Simulation summary

Task: estimate the LAK on r2SCAN geometries result for an O atom (bonded to 1 Ga and 2 Zn; to 2 Ga and 2 Zn without the defect; 2.38 Å from the defect) at an O vacancy (charge +2; the missing O was bonded to 1 In, 1 Ga and 1 Zn; nearest metals In at 2.4 Å, Zn at 2.5 Å, Ga at 3.0 Å, Ga at 3.4 Å and Zn at 3.8 Å) in low-density amorphous InGaZnO$_{4}$ (4.75 g/cm³) (remark: such values missed their lab check; a learned potential made the glass; includes a lasting rearrangement of the glass).
Answer: nuclear quadrupole coupling constant C_Q of ¹⁷O 4.23 MHz